DFT results

Compound, Space group, Case, Theory, Mean atomic volume [Å^3/atom]
ZrNi2SiGe, P4/mmm, 2 + 2 superlattice, SevenNet-l3i5 (machine-learned potential), 14.5